Computed values

[r2SCAN+D3(BJ)] trigonal In4P3As (#156), neutral In(i) center, vs. pure elements, 32 atoms/cell (remark: doubtful): ΔEf = 2.85 eV
[DFT-r2SCAN] monoclinic Al2Si2O7 (#14), neutral V(Al) center, vs. pure elements, 44 atoms/cell: ΔEf = 13.37 eV